Calculated properties

Formula & Symmetry & Case & Functional & Remark & Result \\
\hline
HfLaSbO$_6$ & P312 & (11-20) surface plane, slab thickness = 10.8 Å & r2SCAN meta-GGA & - & CBM depth below vacuum 3.74 eV \\
AlCo$_2$Zr$_2$ & P4/mbm & (100) surface plane, slab thickness = 13.7 Å & DFT (PBEsol) & - & N(E) within ~0.2 eV of E$_F$ 0.877 states/eV per atom \\
La2Zn6Ge3 & P-62m & Al substituting for Zn (7-fold site), 1 in 18 & HSE06 hybrid DFT & - & substitution energy 0.30 eV \\
Sr2CaAg2 & P4/mbm & neutral Ca vacancy, 30-atom cell, from the pure elements & HSE06 hybrid DFT & doubtful: it includes the strain energy of another functional's geometry & defect formation enthalpy ΔH$_f$ 0.78 eV \\
Zn$_3$Cd$_2$S$_5$ & C2 & (100) surface plane, slab thickness = 17.6 Å & r2SCAN meta-GGA & - & CBM depth below vacuum 4.36 eV \\
GaAl$_5$Hf$_2$ & C222 & - & r2SCAN meta-GGA & - & enthalpy of formation -0.42 eV per atom \\
Mo$_4$S$_2$Se$_3$Te$_3$ & P1 & neutral Mo vacancy (V$_{Mo}$) (next to 2 S, 1 Se and 3 Te), 24-atom simulation cell & r2SCAN0 & doubtful & theoretical largest E$_g$ near the Fermi energy 1.016 eV; theoretical HOMO-LUMO gap 1.016 eV \\
Ba5Ca & Amm2 & (010) surface, 4.3 Å film & r2SCAN+SOC & doubtful: it includes the strain energy of another functional's geometry & surface formation energy 0.37 J/m² \\
AlB$_2$ & P6/mmm & Sn substitutional on Al (Sn$_{Al}$), sublattice concentration 1/8 & r2SCAN+D3(BJ) & - & substitution energy 3.87 eV \\
Co$_4$Fe$_3$ & R-3m & - & HSE06 hybrid DFT & - & N(E) within ~0.4 eV of E$_F$ 0.263 states/eV per atom; spin polarization near the Fermi level -23.85 %; max. atomic spin moment m$_s$ 3.298 μB \\
Sn$_4$Sr$_4$O$_{11}$ & Pm & Pb substitutional on Sn (Pb$_{Sn}$) (5-fold site), doped with 12.5% lead & HSE06 hybrid DFT & - & lattice constant a 5.815 angstrom; unit cell dimension b 7.968 angstrom; cell length c 5.861 angstrom; average distance from the impurity site to the 5 nearest atoms 2.299 angstrom; volume change per atom 2.729 % \\
Sn$_2$AuCo$_3$ & P-3m1 & (10-10) surface plane, slab thickness = 14.9 Å & r2SCAN+rVV10 & - & E$_{vac}$ − E$_F$ 4.48 eV \\
RhIr$_3$ & Pm-3m & (111) surface plane, slab thickness = 4.4 Å & DFT-LDA & - & E$_{vac}$ − E$_F$ 5.64 eV \\
AlCu$_2$Ti & P6$_3$/mmc & - & r2SCAN meta-GGA & - & N(E) within ~0.2 eV of E$_F$ 0.402 states/eV per atom \\
ZnHf$_2$ & I4/mmm & (100) surface plane, slab thickness = 11.2 Å & DFT-LDA & - & E$_{vac}$ − E$_F$ 3.90 eV \\
Pt$_3$Rh$_8$ & C2/m & Au substitutional on Rh (Au$_{Rh}$) (site 1 of 4), sublattice concentration 1/24 & WC & doubtful: it includes the strain energy of another functional's geometry & substitution energy 0.70 eV \\
AgCaBa$_4$ & P4/mmm & - & WC & - & theoretical E$_g$ 0.00 eV \\
W$_2$Nb$_2$S$_5$Se$_3$ & Pm & P substitutional on S (P$_{S}$) (site 2 of 5), sublattice concentration 1/10 & rev-vdW-DF2 & - & N(E) within ~0.4 eV of E$_F$ 0.513 states/eV per atom \\
Cr$_2$NbHf$_2$N$_5$ & R3m & O substitutional on N (O$_{N}$) (next to 3 Hf and 3 Nb), sublattice concentration 1/20 & r2SCAN meta-GGA & - & lattice constant a 3.096 angstrom; cell length c 37.92 angstrom; average distance from the impurity site to the 6 nearest atoms 2.341 angstrom; volume change per atom 0.456 % \\
SnAg$_2$Ba$_2$ & C2/c & (010) surface plane, slab thickness = 6.3 Å & DFT (PBEsol) & - & surface formation energy 0.67 J/m² \\
VCr2 & I4/mmm & - & HSE06 hybrid DFT & - & theoretical E$_g$ 0.00 eV \\
SnIn$_4$Te$_5$ & I4/mmm & (100) surface plane, slab thickness = 4.4 Å & HSE06 hybrid DFT & - & theoretical E$_g$ 1.15 eV \\
InPd$_2$SrSi & P4/nmm & neutral Sr vacancy (V$_{Sr}$), 30-atom simulation cell, with respect to the elemental phases & rev-vdW-DF2 & doubtful: it includes the strain energy of another functional's geometry & defect formation enthalpy ΔH$_f$ 3.30 eV \\
TiCoScSi$_2$ & C2/m & (010) surface plane, slab thickness = 3.9 Å & r2SCAN+rVV10 & - & surface formation energy 2.40 J/m² \\